Simulation summary

r²SCAN predicts that lead substituting for indium (site 1 of 2) in CuIn2Se3Cl (space group P1) (1 in 10) has a lattice parameter along the a axis of 5.769 Å, a b-axis length of 5.891 Å, a unit-cell parameter c of 7.084 Å, a doped-site bond distance d_avg, averaged over the 4 nearest neighbours of 2.851 Å and a volume change per atom of 1.208 %.

r²SCAN gives lead substituting for gallium in manganese iron gallium carbide (Mn2Fe4Ga2C) (space group P4/mmm) (25% Pb) a lattice parameter along the a axis of 4.036 Å, a unit-cell parameter c of 6.968 Å, a doped-site bond distance d_avg, averaged over the 12 nearest neighbours of 2.807 Å and a volume change per atom of 4.635 %.

r²SCAN gives silver substituting for platinum in orthorhombic PtSi (1 in 16) (remark: doubtful: the k-mesh, or the interpolation on it, may be too coarse) a lattice parameter along the a axis of 5.626 Å, a b-axis length of 3.619 Å and a unit-cell parameter c of 5.964 Å.

PBEsol gives palladium substituting for rhodium in Fe-Rh-Pt compound Fe5RhPt2 (space group I4/mmm) (1 in 4) a lattice parameter along the a axis of 5.271 Å, a unit-cell parameter c of 7.346 Å, a doped-site bond distance d_avg, averaged over the 12 nearest neighbours of 2.636 Å and a volume change per atom of 0.444 %.

r²SCAN gives Hf3CN2 (space group P-1) a lattice parameter along the a axis of 3.221 Å, a b-axis length of 5.579 Å and a unit-cell parameter c of 8.513 Å.

r²SCAN predicts that Sn substituting for Pt (site 3 of 4) in a sheet of Pt4S3Se5 (1 in 12) has a lattice parameter along the a axis of 3.647 Å, a b-axis length of 12.63 Å, a thickness between the outermost atoms of 2.920 Å, a doped-site bond distance d_avg, averaged over the 6 nearest neighbours of 2.662 Å and a relative variation of the area per atom of 0.388 %.

r²SCAN predicts that scandium rhodium platinum boride (ScRh2PtB) (space group P2/m) has a lattice parameter along the a axis of 4.123 Å, a b-axis length of 4.127 Å and a unit-cell parameter c of 4.127 Å.

r²SCAN predicts that Pd3Ag4 (space group Immm) has a lattice parameter along the a axis of 2.846 Å, a b-axis length of 4.001 Å, a unit-cell parameter c of 19.93 Å, a ρ of 10.99 g/cc, an average nearest-neighbour interatomic distance of 2.833 Å and an average distance from Ag to its 12 nearest neighbors of 2.842 Å.

r²SCAN gives tantalum substituting for titanium in NiAs-type TiS (1 in 18) a lattice parameter along the a axis of 3.263 Å, a unit-cell parameter c of 6.440 Å, a doped-site bond distance d_avg, averaged over the 6 nearest neighbours of 2.501 Å and a volume change per atom of 0.105 %.

HSE06 predicts that lead substituting for strontium (site 2 of 2) in strontium copper oxide (Sr5Cu2O8) (space group I4/mmm) (1 in 15) has a lattice parameter along the a axis of 8.080 Å, a unit-cell parameter c of 6.522 Å, a doped-site bond distance d_avg, averaged over the 8 nearest neighbours of 2.665 Å and a volume change per atom of 0.459 %.

r²SCAN predicts that zinc substituting for gallium (site 1 of 7) in Ga7P2Sb5 (space group Cm) (1 in 21) has a lattice parameter along the a axis of 7.260 Å, a b-axis length of 4.194 Å, a unit-cell parameter c of 24.23 Å, a doped-site bond distance d_avg, averaged over the 4 nearest neighbours of 2.525 Å and a volume change per atom of -0.388 %.

r²SCAN gives scandium copper zinc silicide (Sc3CuZn3Si2) (space group P-62m) a lattice parameter along the a axis of 6.439 Å, a unit-cell parameter c of 4.048 Å, a ρ of 5.149 g/cc, an average nearest-neighbour interatomic distance of 2.580 Å and a minimum atomic pair distance r_min of 2.505 Å.